Calculated properties

crystal	space group	system	observed	theory	remark	result
Ti6AgAu	F4132	2 + 2 superlattice	-	PET-OMAD-S (machine-learned potential)	-	average volume per atom 16.1 Å³ per atom
rutile-type ZrO2	P42/mnm	-	ZrO2 (phase not stated): band gap 5.8 eV (indirect)	MN12-L	-	calculated bandgap energy 4.47 eV
Co2ZrSi2	I4/mmm	-	-	MACE-MPA-0 (machine-learned potential)	-	average volume per atom 13.6 Å³ per atom
Mn3Fe3Ge2	Pmmm	1 + 1 superlattice	-	HLE17	-	magnetic moment per atom 2.03 μB/atom
HfZrB	P2/m	1 + 1 superlattice	-	PBEsol	-	formation energy per atom -0.52 eV/atom
ordered Ba0.5Sr0.5MgPH	P3m1	2 + 2 superlattice	-	DD-RSH-CAM	-	calculated bandgap energy 2.48 eV
ordered RhAl0.5Ga0.5	R-3m	2 + 2 superlattice	-	PET-MAD-S 1.6 (machine-learned potential)	-	formation energy per atom -0.95 eV/atom
La2Ir3NiAs4	P-4m2	-	-	PBEsol	-	electronic DOS in a window of about ±0.4 eV centered on the Fermi energy 0.604 states/eV per atom
Ta4CuGa	I422	-	-	MACE-MPA-0 (machine-learned potential)	-	average volume per atom 16.5 Å³ per atom
AuAlZn	P4/nmm	1 + 1 superlattice	-	SevenNet-0 (machine-learned potential)	-	average volume per atom 18.9 Å³ per atom
Co3Ni3Cu2	Pmm2	1 + 1 superlattice	-	PBEsol	-	average distance from Co to its 12 nearest neighbors 2.465 angstrom
BaSrCaSnO	Pmm2	2 + 2 superlattice	-	HSE06	-	calculated bandgap energy 0.00 eV
PdAg2Se	Cmcm	-	-	PBEsol	-	calculated bandgap energy 0.00 eV
MgAgAs	P4/nmm	-	-	PBEsol	-	elastic modulus C33 119.1 GPa; elastic modulus C44 28.75 GPa; max. Γ phonon freq. (computed cell) 244.6 cm-1; Hill-averaged Poisson ratio 0.340; speed of sound (longitudinal, polycrystalline) 4.301 km/s; transverse acoustic velocity v_T in polycrystalline form 2.119 km/s
rock-salt tantalum carbide	Fm-3m	-	-	rMS-RPBEl	-	electronic DOS in a window of about ±0.4 eV centered on the Fermi energy 0.307 states/eV per atom
PbGe3C	Imm2	-	-	r2SCAN-L	doubtful: it includes the strain energy of another functional's geometry	formation energy per atom 0.43 eV/atom
Ni3GaTe2	-	sheet	-	rMS-RPBEl	doubtful: it includes the strain energy of another functional's geometry	formation energy per atom -0.35 eV/atom
ZrTiO4	P21/m	4 + 4 superlattice	-	HSE06	-	average distance from Ti to its 6 nearest neighbors 1.985 angstrom; average distance from Zr to its 6 nearest neighbors 2.085 angstrom
V2FeRu	Pmmm	3 + 3 superlattice	-	r2SCAN	doubtful: it includes the strain energy of another functional's geometry	formation energy per atom -0.16 eV/atom
CrCoGe	P63/mmc	-	-	PBEsol	-	electronic DOS in a window of about ±0.4 eV centered on the Fermi energy 1.065 states/eV per atom; spin polarization around the Fermi energy 26.64 %; largest atomic spin magnetic moment 1.628 μ_B
cubic calcium zirconate	-	-	CaZrO3 (Pnma): bulk modulus 154 GPa	AFQMC	-	incompressibility 169 GPa
Hf2Zr2CN2	I-4m2	1 + 1 superlattice	-	rev-vdW-DF2	-	calculated bandgap energy 0.00 eV
Zr4SiGe	P4/nbm	1 + 1 superlattice	-	PBEsol	-	formation energy per atom -0.83 eV/atom
FrKAg2Te2	P-3m1	-	-	r2SCAN	-	elastic modulus C33 28.08 GPa; elastic modulus C44 12.07 GPa; Hill-averaged Poisson ratio 0.258; speed of sound (longitudinal, polycrystalline) 2.824 km/s; transverse acoustic velocity v_T in polycrystalline form 1.613 km/s; Θ_D (elastic) 162.6 K